{"compound": "monoclinic Ga2O3", "system": "Sn(Ga)–N(O) center, charge 0, on the O site with 4 Ga at 1.87 to 2.07 Å and the Ga site with 6 O at 1.94 to 2.07 Å, atom: N with 3 Ga at 1.87 to 2.00 Å and 1 Sn at 2.06 Å, part of the defect", "method": "DFT-r2SCAN", "Bader charge of N (ground state) [e]": -1.58}
{"compound": "OH-terminated amorphous SiO2 (4.1 OH nm⁻²)", "system": "reaction O-H* + HfCp(NMe2)3 → O-Hf(C5H5)(NMe2)2* + HNMe2 (HfCp(NMe2)3 = (cyclopentadienyl)tris(dimethylamido)hafnium) at a full inhibitor layer of 1,3-dimethylimidazol-2-ylidene (bound by IMe + H* → C5H9N2*; 0.7 per nm²), cell footprint 1.45 nm²", "method": "HSE06-D3(BJ)//r2SCAN+rVV10", "remark": "not checked against measurements; one patch of a glass that a learned potential made; the slab has a lower form", "reaction energy (from the separated reactants to the adsorbed products) [eV]": -2.13}
{"compound": "noncentrosymmetric orthorhombic Pca2₁ polymorph of HfO2", "system": "stress-free, single domain, axis 1 the long one and 3 along the polarization as counted from fluorite", "method": "DFT-r2SCAN", "remark": "not checked against measurements", "elastic constant C44 [GPa]": 98, "elastic constant C55 [GPa]": 94, "elastic constant C66 [GPa]": 138}
{"compound": "gaseous MnMe(CO)⁻", "system": "quartet, anion of: carbonyl(methyl)manganese", "method": "B2GP-PLYP-D3(BJ)//ωB97X-D3(BJ)", "electronic energy of the sextet relative to the quartet [eV]": 0.23}
{"compound": "β-Si3N4(0001) with 6.0 NH2 and 6.0 NH per nm²", "system": "band of the wag of NH2 bonded to two Si (one mode per cell) at the reacting site before the step N-MoCl4* + NH3 → N-MoCl3(NH2)* + HCl (earlier: MoCl5 binds at N-H and loses Cl as HCl; one surface proton had also moved), 1.5 nm² cell", "method": "rev-vdW-DF2", "remark": "not checked against measurements", "infrared intensity (per cell, field normal to the surface) [km/mol]": 8.9}
{"compound": "amorphous Al2O3 with 7.2 OH per nm²", "system": "reaction [C5H9O2]* + MoCl5 → Cl* + [C5H9O2]MoCl4 at a full inhibitor layer of pivalic acid (bound by tBuCOOH + OH* → C5H9O2* + H2O; 3.6 per nm²), less one molecule per cell,, 1.11 nm² cell", "method": "rev-vdW-DF2//r2SCAN+rVV10", "remark": "not checked against measurements; from a constrained structure, not a true saddle; one patch of a glass that a learned potential made; the slab has a lower form", "transition-state energy (relative to the separated reactants) [eV]": 0.42, "activation barrier (from the adsorbed state) [eV]": 1.13}
{"compound": "a free-standing (010) film of 7 cation layers cut from monoclinic (P21/c) Hf0.5Zr0.5O2", "system": "Hf and Zr in alternate planes, bare", "method": "r2SCAN+rVV10", "remark": "not checked against measurements", "mean bond length of O bound to 2 cations (at the surface) [Å]": 1.98, "mean Bader charge of O bound to 2 cations (at the surface) [e]": -1.24, "mean bond length of O bound to 4 cations (at the surface) [Å]": 2.23, "mean Bader charge of O bound to 4 cations (at the surface) [e]": -1.37}
{"compound": "dissociative ionization of gaseous TeCl by electron impact to form Te⁺ + Cl + 2 e⁻", "method": "PBE0-D3(BJ)//ωB97X-D3(BJ)", "remark": "not checked against measurements", "thermochemical threshold energy at 0 K [eV]": 11.71}
{"compound": "adsorbate-free CoSi2(111) cut to expose an intact Si-Co-Si sandwich layer", "system": "surface Si atom (bonded to Co, and to F and N of the adsorbate; 0.6 Å above the adsorbate-free surface's top heavy atom) beside reacted NF3 (split into N (on Co and Si) and 3 × F (on Si)), at a coverage of 0.91/nm²", "method": "r2SCAN+rVV10", "remark": "other products may be lower", "bond length Si-Co [Å]": 2.13, "bond length Si-F (to the adsorbate) [Å]": 1.59, "bond length Si-N (to the adsorbate) [Å]": 1.70}
{"compound": "SiH adlayer on the Si-terminated NiSi2(111) surface", "system": "1.15 nm² of surface per periodic cell", "method": "rev-vdW-DF2", "remark": "not checked against measurements", "mean formation energy per adsorbate (0.9 per nm², against SiH4(g) and H2(g)) [eV]": -0.13, "mean formation energy per adsorbate (5.2 per nm², against SiH4(g) and H2(g)) [eV]": -0.48, "mean formation energy per adsorbate (9.5 per nm², against SiH4(g) and H2(g)) [eV]": -0.25}
{"compound": "clean (111) facet of Cu", "system": "tetrakis(dimethylamido)hafnium adsorbed on a full inhibitor layer of acetic acid (bound by AcOH → C2H3O2* + ½ H2; 6.7 per nm²), cell footprint 1.48 nm², gas pressure set to 10 Pa", "method": "transition-state theory on rev-vdW-DF2//r2SCAN+rVV10", "remark": "not checked against measurements; with estimated vibrations", "log10 of the equilibrium fractional coverage by the intact molecule, ignoring reactions (250 °C)": -11.6}
{"compound": "gaseous Al(N(CH3)2)2(Me-amd)", "system": "10 Pa in 100 Pa of N2, Me-amd: N,N'-dimethylacetamidinate", "method": "unimolecular rate theory on PBE0-D3(BJ)", "remark": "the same calculation in ωB97M-V missed its lab check on main-group rates", "log10 of the total one-step unimolecular decomposition rate in s⁻¹ (100 °C)": -13.5, "log10 of the total one-step unimolecular decomposition rate in s⁻¹ (200 °C)": -6.9, "log10 of the total one-step unimolecular decomposition rate in s⁻¹ (300 °C)": -3.6, "log10 of the total one-step unimolecular decomposition rate in s⁻¹ (400 °C)": -1.3, "temperature at which the total one-step unimolecular decomposition rate reaches 0.01 s⁻¹ [°C]": 365}
{"compound": "reaction Mo((CH3)3CNH)(NH2)* → Mo((CH3)3CNH2)(NH)* on Mo/N-terminated β-Mo2N(001)", "method": "harmonic transition-state theory on optB88-vdW//rev-vdW-DF2", "remark": "the same calculation in rev-vdW-DF2 missed its lab check on barriers; the program warned about an electronic state", "log10 of the forward rate constant in s⁻¹ (200 °C)": -8.1, "log10 of the forward rate constant in s⁻¹ (300 °C)": -4.2, "log10 of the forward rate constant in s⁻¹ (400 °C)": -1.5}
{"compound": "aqueous-phase attack of the HF2⁻ ion that cleaves the Si–N bond of Si(NH2)(OH)2-NHSiH3 (a cluster representing silicon nitride)", "system": "explicit solvation by 3 further H2O, 1 mol dm⁻³ etchant, by an associative mechanism", "method": "ωB97M-V/C-PCM//B3LYP-D4", "remark": "this method missed its lab check; the change with temperature is unreliable; probably overstates the barrier, as another protonated group would leave first; ωB97M-V's Si-N barriers are far below those from measured etch rates", "log10 of the Eyring rate per bond in s⁻¹ (80 °C, 1 mol/L of etchant)": 3.9}
{"compound": "InAl7N8", "space_group": "Cm", "system": "Hf on In's site, an ordered alloy", "method": "DD-RSH-CAM", "remark": "spin-orbit coupling matters here, and is left out; less sure for a partly filled d or f shell; this method missed its lab check", "transition level above valence band (+1/0) [eV]": 5.15, "transition level below conduction band (+1/0) [eV]": 0.08}
{"compound": "amorphous phase of In-Ga-Zn-O with 5:1:6 cation stoichiometry", "system": "O atom (of those within 4 Å) whose 1s level changes most at an O vacancy (charge 0)", "method": "LAK with a full core hole on r2SCAN geometries", "remark": "such values missed their lab check; a learned potential made the glass; some sites may ionize in a larger cell; some sites include a lasting rearrangement of the glass", "centroid of the O K-edge absorption (over 528 to 548 eV, with 1 eV broadening, calibrated to ZnO's measured peak, highest of 15 sites) [eV]": 538.76, "scatter (1σ) of the centroid of the O K-edge absorption (over 15 sites) [eV]": 0.22, "shift of the onset of the O K-edge absorption (relative to the same atom without the defect, mean over 15 sites) [eV]": -0.15, "shift of the onset of the O K-edge absorption (relative to the same atom without the defect, lowest of 15 sites) [eV]": -0.50, "shift of the onset of the O K-edge absorption (relative to the same atom without the defect, highest of 15 sites) [eV]": 0.59, "scatter (1σ) of the shift of the onset of the O K-edge absorption (over 15 sites) [eV]": 0.34}
{"compound": "R3m-phase InGaZnO4 doped on the In site at Nb/(Nb + In) = 11.1 at.% (1.4×10²¹ Nb atoms/cm³)", "system": "periodically doped crystal, Ga and Zn segregated by layer, neutral dopants in a Cs configuration, cell held at the pristine r2SCAN size and shape, no spin-orbit interaction", "method": "LAK on r2SCAN geometries", "remark": "not checked against measurements; another form is close in energy, and other methods may prefer it", "mean energy of the lowest minority-spin Nb d level in the conduction band (above the valence band edge) [eV]": 3.82, "bottom of the lowest minority-spin Nb d level in the conduction band (above the valence band edge) [eV]": 3.72, "top of the lowest minority-spin Nb d level in the conduction band (above the valence band edge) [eV]": 3.94, "filling of the lowest minority-spin Nb d level in the conduction band [%]": 0.0, "share on Nb of the lowest minority-spin Nb d level in the conduction band [%]": 71}
{"compound": "solid C13H36Si4 (SMILES C[Si](C)(C)C([Si](C)(C)C)([Si](C)(C)C)[Si](C)(C)C)", "system": "molecular crystal, P213, Z = 4 (primitive cell)", "method": "r2SCAN-D4//rev-vdW-DF2", "remark": "the same calculation in rev-vdW-DF2 missed its lab check on differences between like compounds", "static sublimation energy (no vibrations) [kJ/mol]": 95.7, "sublimation enthalpy at 298 K [kJ/mol]": 90.9, "D4 dispersion part of the static sublimation energy [kJ/mol]": 67.9}
{"compound": "N(CH3)2 adlayer on the Al-terminated Al3Ta(110) surface", "system": "1.4 nm² of surface per periodic cell", "method": "RPBE//rev-vdW-DF2", "remark": "not checked against measurements; the surface itself rearranges; at best metastable in rev-vdW-DF2; a forced packing, past saturation; may be far too high, as forms that rebuild the surface were set aside", "mean formation energy per adsorbate (7.2 per nm², against CH4(g), NH3(g) and H2(g)) [eV]": 3.60}
{"compound": "a regular O atom near the interface of amorphous Al2O3 on amorphous InGaZnO4", "system": "1.4 Å into the amorphous Al2O3 from interface 2, total charge +1, reaction: among the atoms of O-H, a step that breaks In-O, In-O, In-O, Zn-O, O-Al, O-H, Al-O and Al-O and forms In-O, In-O, In-O, O-Al, O-Al and O-H", "method": "HISS + transition-state theory with a kT/h prefactor", "remark": "one path at one site in one model; a more direct path may be much lower; may include a change elsewhere in the stack; not checked against measurements", "log10 of the zero-point-corrected forward rate per second (at 125 °C)": -12.2, "log10 of the zero-point-corrected forward rate per second (at 400 °C)": -1.7}
{"compound": "the reaction CH2CNHCH2* → CH2CNHCH* + H* on Co(0001)", "method": "RPBE//rev-vdW-DF2", "remark": "not checked against measurements", "reaction energy (each species adsorbed separately) [eV]": -0.06}
{"compound": "4H-SiC", "space_group": "P63mc", "system": "interstitial Ru, with the pure elements as reservoirs", "method": "r2SCAN with HSE06 band edges", "remark": "a lower state may be missing; not checked against measurements", "formation energy with Fermi level in mid gap [eV]": 7.22, "most stable charge with Fermi level in mid gap [e]": 2}
{"compound": "clean (110) facet of Mo", "system": "H2 adsorbed on a full inhibitor layer of acetylacetone (enol) (bound by Hacac → C5H7O2* + ½ H2; 3.3 per nm²), cell footprint 1.54 nm²", "method": "r2SCAN+rVV10", "shortest distance from the molecule's H to the surface's H [Å]": 2.52, "net Bader charge of the adsorbed molecule [e]": 0.00}
{"compound": "second transition state in the aqueous cleavage of the Si-Si bond of SiH2(OH)-SiH2SiH3 (a cluster model of silicon) by HF2⁻", "system": "3 further explicit waters, etchant at 1 mol/L, associative path; at this point: Si-Si breaks", "method": "B3LYP-D4/C-PCM", "Si-Si distance (bond to the leaving group) [Å]": 3.007, "magnitude of the imaginary frequency [cm-1]": 140}
{"compound": "amorphous phase of In-Ga-Zn-O with 3:1:2 cation stoichiometry", "system": "Zn atom (bonded to 4 O and 1 H; to 4 O without the defect; 2.16 Å from the defect) at interstitial H (charge -1; as H on metal; nearest metals Ga at 1.7 Å, In at 1.9 Å, Zn at 2.2 Å, Ga at 3.0 Å and In at 3.4 Å)", "method": "DFT-r2SCAN", "remark": "such values missed their lab check; a learned potential made the glass; the structure isn't a minimum in HSE06; usually not the lowest form at this charge", "quadrupole coupling C_Q of ⁶⁷Zn [MHz]": 24.0, "field-gradient asymmetry η": 0.87}
{"compound": "gaseous GeCl2Br2", "system": "name: dibromodichlorogermane", "method": "ωB97M-V//ωB97X-D3(BJ)", "vertical ionization energy [eV]": 11.07}
{"compound": "rock-salt phase of MgO", "system": "epitaxial (001) film at -2% misfit strain, I4/mmm symmetry, apc ≤ bpc, single-domain state at 0 K, strain held fixed", "method": "DFT (LDA)", "remark": "not checked against measurements; r2SCAN+rVV10 misses the rise in permittivity seen in real (Be,Mg)O films", "mean static permittivity": 9.06, "static permittivity normal to the film": 11.7, "static permittivity along a": 7.75, "static permittivity along b": 7.75, "static permittivity along c": 11.7}
{"compound": "zinc blende Si0.5Ge0.5", "system": "point defect Ga(Si), ordered alloy, lowest-energy configuration for each charge state", "method": "DFT-r2SCAN", "remark": "not checked against measurements", "relaxation volume (charge -1, Fermi level at the valence band top) [Å³]": 3.0, "relaxation volume (charge -1, Fermi level at the conduction band bottom) [Å³]": 5.8, "slope of the formation energy with tensile biaxial strain in the (001) plane (charge -1, Fermi level at the valence band top) [meV/%]": -20, "slope of the formation energy with tensile strain under uniaxial stress along [110] (charge -1, Fermi level at the valence band top) [meV/%]": -10}
{"compound": "wurtzite-structure GaN containing 4.17 at.% magnesium and 4.17 at.% titanium relative to total cations", "system": "zero external stress, random alloy modelled by one Ga44Mg2Ti2N48 SQS", "method": "DFT (LDA)", "remark": "not checked against measurements", "electromechanical coupling kt² [%]": 2.0}
{"compound": "Rh", "space_group": "Fm-3m, no. 225", "system": "step running along the [011] direction on the (100) facet, vicinal model: unreconstructed (11 -1 1), single-height steps, terrace width = 14.7 Å", "method": "DFT-PBEsol", "remark": "such dipoles came out smaller than the few measured ones", "step dipole moment per period (positive if it lowers the work function) [D]": 0.108}
{"compound": "the gas-phase dissociative ionization e⁻ + EtSH → CH3CHSH + H⁺ + 2 e⁻", "system": "parent molecule: ethanethiol", "method": "ωB97M-V//ωB97X-D3(BJ)", "remark": "not checked against measurements", "thermochemical threshold energy at 0 K [eV]": 17.40}
{"compound": "Zr3Rh5", "space_group": "Cmcm", "system": "r2SCAN structure, axes b < c < a", "method": "r2SCAN + Boltzmann transport with a constant mean free path", "remark": "not checked against measurements", "transverse orbital magnetoresistance Δρ/ρ (averaged over three axes, with field times mean free path at 100 T nm) [%]": 1.8, "transverse orbital magnetoresistance Δρ/ρ (averaged over three axes, with field times mean free path at 1000 T nm) [%]": 35, "longitudinal orbital magnetoresistance Δρ/ρ (averaged over three axes, with field times mean free path at 100 T nm) [%]": 0.69, "longitudinal orbital magnetoresistance Δρ/ρ (averaged over three axes, with field times mean free path at 1000 T nm) [%]": 17}